First-principles data

We ran GGA-PBEsol on a neutral tellurium-on-selenium antisite (next to 3 Mo) in a sheet of WMo₂Se₃Te₃ (27-atom simulation cell) (remark: doubtful) and found that its ionization potential is 4.90 eV.
When a (010) slab of strontium yttrium copper sulfide SrYCuS₃ (space group #11) (film thickness 7.7 Å) is calculated with GGA-PBEsol, the ionization potential is 4.76 eV.
When the (11-20) surface of MgCd2Sn2Se5 (space group R3m) (8.1 Å film) is calculated with r²SCAN, the ionization potential is 5.05 eV.
We ran HSE06 on a (11-20) slab of praseodymium aluminum hydride PrAlH₆ (space group #166) (film thickness 6.3 Å) and found that its ionization potential is 6.21 eV.
We ran optB86b-vdW on a sheet of Mo3S5Te (space group Cm) (2 layers) (remark: doubtful) and found that its ionization potential is 4.71 eV.
We ran MS1 on the (100) surface of AgPb2ClBr4 (space group C2/m) (5.9 Å film) and found that its ionization potential is 5.85 eV.
We ran GGA-PBEsol on the (110) surface of Cs2SeCl6 (space group Fm-3m) (10.9 Å film) and found that its ionization potential is 6.74 eV.
We ran sX-LDA on a (11-20) slab of SrCaNF (space group #160) (film thickness 9.0 Å) and found that its ionization potential is 2.93 eV.
When a two-dimensional crystal of Ga₈Te₃Se₅ (space group #8) (number of layers: 1) is calculated with HSE06+D3 (remark: doubtful), the ionization potential is 6.04 eV.
We ran sX-LDA on tellurium incorporated on the phosphorus sublattice in a sheet of LiAlP₂S₆ (on 1 of 8 sublattice sites) and found that its ionization potential is 6.24 eV.
We ran r²SCAN on a (110) slab of radium calcium tungsten oxide Ra₂CaWO₆ (space group #225) (film thickness 9.0 Å) and found that its ionization potential is 5.34 eV.
When the (100) surface of Ge5Si (space group P21/m) (13.8 Å film, hydrogen-capped) is calculated with HSE06, the ionization potential is 4.78 eV.
When a (100) slab of Hg₃STe₂ (space group #44) (film thickness 8.9 Å) is calculated with optPBE-vdW, the ionization potential is 5.42 eV.
When the (110) surface of HfZrO4 (space group I41/amd) (5.3 Å film) is calculated with N12, the ionization potential is 4.07 eV.
We ran GGA-PBEsol on the (010) surface of CdHgZn3Te5 (space group Cm) (6.6 Å film) and found that its ionization potential is 5.15 eV.
We ran WC on a film, in (110) orientation, of MgSbSe₂Br (around 11 Å in thickness, indices relative to the ordered structure's axes, outermost Br exchanged for I) and found that its ionization potential is 5.74 eV.
When a (11-20) slab of scandium indium selenide ScInSe₂ (space group #166) (film thickness 7.7 Å) is calculated with LDA, the ionization potential is 4.87 eV.
We ran HSE06 on a (10-10) slab of rhombohedral BaBiO₃ (space group #148) (film thickness 3.6 Å) (remark: doubtful: this k-mesh is coarse for a metal) and found that its ionization potential is 5.85 eV.
We ran HISS on a (010) slab of MgZn₃SeTe₃ (space group #8) (film thickness 6.4 Å) and found that its ionization potential is 6.33 eV.
When a (100) slab of CdHg₄Se₂Te₃ (space group #119) (film thickness 4.5 Å) is calculated with r²SCAN+D4, the ionization potential is 5.38 eV.
We ran r²SCAN-L on a two-dimensional crystal of bismuth indium telluride BiInTe₃ (space group #11) (2L) and found that its ionization potential is 5.15 eV.
When a sheet of Te2Se (space group R3m) (2 layers) is calculated with r²SCAN+D4 (remark: doubtful), the ionization potential is 5.85 eV.
When a (11-20) slab of lanthanum copper indium oxide LaCu₂InO₄ (space group #164) (film thickness 9.0 Å) is calculated with GGA-PBEsol, the ionization potential is 4.03 eV.
We ran HISS+SOC on a (110) slab of Tl₂TiCl₂Br₄ (space group #12) (film thickness 11.5 Å) and found that its ionization potential is 7.68 eV.
When the (010) surface of TlHgCl3 (space group Pnma) (4.3 Å film) is calculated with r²SCAN, the ionization potential is 7.31 eV.
When the (001) surface of NaCdAs (space group Pnma) (8.0 Å film) is calculated with r²SCAN+rVV10, the ionization potential is 3.27 eV.
When a two-dimensional crystal of InGa₃Se₃S (space group #6) (2L) is calculated with PBEsol+D3(BJ) (remark: doubtful), the ionization potential is 5.67 eV.
When a (010) slab of scandium selenide Sc₂Se₃ (space group #11) (film thickness 13.3 Å) is calculated with HSE06, the ionization potential is 6.23 eV.
We ran HSE06+D3(BJ) on a two-dimensional crystal of yttrium indium selenide YInSe₃ (space group #156) (number of layers: 1) (remark: doubtful) and found that its ionization potential is 7.42 eV.
We ran r²SCAN on a (010) slab of scandium aluminum niobium oxide Sc₂AlNbO₇ (space group #8) (film thickness 4.4 Å) and found that its ionization potential is 5.81 eV.
When the (001) surface of Bi3GaO6 (space group P21/c) (16.2 Å film) is calculated with LDA (remark: doubtful: the cells may differ in a second way, such as a distortion that only some of them made, so their differences needn't come from the stated change), the ionization potential is 5.09 eV.
When a (100) slab of potassium scandium ruthenium oxide KScRu₂O₆ (space group #44) (film thickness 11.3 Å) is calculated with HSE06, the ionization potential is 5.69 eV.